* orthorhombic VW(021) surface (#65): r2SCAN WF 3.75 eV
* trigonal Ge₂Sb₄Te₃ (#164): r²SCAN+D4 average volume per atom 28.7 Å3/atom